Calculated properties

We ran optB88-vdW//r2SCAN+rVV10 on the reaction O-H* + AlMe3 → O-AlMe2* + CH4 (AlMe3 = trimethylaluminium) on a-Al2O3 with a surface OH coverage of 7.2 per nm² (slab cell with a surface area of 1.11 nm²) (remark: r2SCAN+rVV10 missed its lab check on barriers; a lower path may exist; includes a surface proton's move; one patch of a glass that a learned potential made; the slab has a lower form) and found that its ETS − EIS, with the adsorbed state as initial state (IS) is 0.31 eV.
When the etch step (*Ge)3GeCl + MeOH(g) → (*Ge)3Ge(OCH3) + HCl(g) (MeOH replacing Cl) on (111)-oriented germanium in which every top surface atom carries one Cl atom (1.25 nm² slab model) is calculated with r2SCAN+rVV10 (remark: this method missed its lab check on barriers), the E(TS) − E(adsorbed reactants) is 1.11 eV, the E(TS) − E(separated reactants) is 0.89 eV, the backward barrier from the surface-bound products is 0.66 eV and the largest forward energy span between any two states of the reaction profile, including desorption is 1.11 eV.